| crystal | space group | theory | bulk resistivity at room temperature [μΩ-cm] |
|---|---|---|---|
| Sc2IrNi3 | R-3m | PBEsol | 34 |
| ZrRh2Cu | P4/mmm | r2SCAN | 19 |